DFT results

Task: estimate the HSE06 ΔSCF on r²SCAN+rVV10 geometries result for an F atom (bonded to C; F-C 1.31 Å) of intact adsorbed octafluorocyclobutane on bare (0001) β-Si3N4 (coverage 0.67 per nm²) (remark: not checked against measurements; the surface is metastable, as it has a lower form; at best metastable, as a reacted form is lower).
Answer: F 1s core-electron binding energy shift (ΔCEBE) relative to F bound to C in an isolated C4F8 molecule 0.01 eV

Q: What does RPBE//r²SCAN+rVV10 give for initially bare Si-Co-Si-trilayer-terminated CoSi2(111) after adsorption of 24.6 O per nm² (1.10 nm² cell) (remark: a rebuilt layer, which a real surface needn't reach; the slab may be too thin)?
A: The E_vac − E_F is 5.02 eV and the modification-induced work function change, ΔΦ is -0.03 eV.

Task: estimate the harmonic transition-state theory on optB88-vdW//rev-vdW-DF2 result for N2H4* → 2 NH2* on PF3-precovered Rh(111) (3.0 PF3/nm²) (1.01 nm² cell) (remark: the same calculation in rev-vdW-DF2 missed its lab check on clean surfaces' barriers; any barrier to entering the layer is left out).
Answer: log10 of the reactive sticking coefficient at 300 °C, neglecting site blocking by the layer 0.0

Q: What does r²SCAN on HSE06 geometries give for a defect pair of substitutional lutetium on the hafnium site and substitutional carbon on the oxygen site in monoclinic HfO2 (charge 0, spin 1/2, on the O site with 3 Hf at a mean 2.08 Å, about C1 symmetry, nucleus: C with 1 O at 1.47 Å and 2 Hf at 2.14 to 2.22 Å, part of the defect and with the most spin) (remark: in a test radical the isotropic part was over 25% off the all-electron value)?
A: The ¹³C Fermi contact term a is 153 MHz and the dipolar ¹³C hyperfine coupling constant T (A∥ = a_iso + 2T) is 66.6 MHz.

Task: estimate the RPBE//r²SCAN+rVV10 result for the reaction Zr(CF3COO)3* + F* + CF3COOH(g) → Zr(CF3COO)4* + HF(g) at the added Zr atom (originally bonded to 6 F) on β-ZrF4(100) with one added ZrF4 unit (1.54 nm² cell) (remark: not checked against measurements; a state may be metastable).
Answer: reaction energy of the ligand uptake step 0.74 eV

Q: What does rev-vdW-DF2 give for an ordered monolayer of the thiol C10H5F17S (R-SH → RS* + ½ H2, R = 1H,1H,2H,2H-perfluorodecyl) on clean NiAl(110) (3.46 molecules per nm², 2 per cell) (remark: this kind of calculation missed its lab check)?
A: The monolayer thickness (top atom of the uncoated surface to top atom of the molecules, excluding H) is 13.5 angstrom.

Task: estimate the r²SCAN+rVV10 result for one N atom on suspended single-layer 1H-MoS2 with one upper-face S replaced by O (remark: r2SCAN+rVV10 missed the one such barrier measured).
Answer: E(TS) − E(sheet) − E(free atom) for passage through the sheet 0.44 eV, energy at the penetration saddle point, ½ N2 reference 5.22 eV and relative energy of the penetration transition state, pristine-sheet adatom reference 1.56 eV

Task: estimate the BEEF-vdW on rescaled rev-vdW-DF2 geometries result for Pd on one Ti site 2.2 Å below the TiN(100) surface (remark: the same calculation in rev-vdW-DF2 missed its lab check on pure metals; run without spin, though it may be magnetic).
Answer: reaction energy ΔE for host + Pd(s) → Pd-substituted host + Ti(s) 5.38 eV and energy of segregation from the corresponding site 4.2 Å deep to this site (negative if favorable) -0.67 eV